Computed values

## MgRuAs (space group Pnma), neutral interstitial As, periodic cell with 24 atoms
HISS results
density of states N(E) averaged over approximately E_F ± 0.4 eV: 0.220 states/eV per atom

## LaYSbBi (space group R3m), As substituting for Sb, 1 of 7 replaced
WC results
density of states N(E) averaged over approximately E_F ± 0.4 eV: 0.200 states/eV per atom

## TaCo6Al (space group P-6m2), neutral interstitial H, periodic cell with 24 atoms
DFT (r2SCAN) results
density of states N(E) averaged over approximately E_F ± 0.4 eV: 0.884 states/eV per atom
near-E_F spin polarization: -66.39 %
M_tot per cell: 18.7 μB
maximum spin magnetic moment on a single atom: 1.365 μB

## BaAu11Zn (space group P-1), neutral vacancy on the Au sublattice (next to 10 Au), periodic cell with 26 atoms
AM05 results
density of states N(E) averaged over approximately E_F ± 0.4 eV: 0.278 states/eV per atom

## La8Sn5P (space group I-4), Pb substituting for Sn (site 1 of 2), 1 of 10 replaced
hybrid DFT (HSE06) results
density of states N(E) averaged over approximately E_F ± 0.4 eV: 0.554 states/eV per atom

## Sc4ZnPt7 (space group Imm2), middle pair
hybrid DFT (HSE06) results
density of states N(E) averaged over approximately E_F ± 0.4 eV: 0.231 states/eV per atom

## Nb2PdPtGe2 (space group Pmc21)
DFT-PBEsol results
density of states N(E) averaged over approximately E_F ± 0.4 eV: 0.620 states/eV per atom
G_VRH: 69.31 GPa
isotropic Young's modulus in the Voigt–Reuss–Hill (VRH) scheme: 187.1 GPa
largest normal-mode wavenumber at the simulation cell's Brillouin-zone center: 273.9 1/cm
E_mix (ref. NbPtGe and NbPdGe, both Pnma): -4.995 meV/atom
VRH Poisson's ratio: 0.350

## C54-TiSi2
r²SCAN+D3(BJ)-ATM results
density of states N(E) averaged over approximately E_F ± 0.4 eV: 0.341 states/eV per atom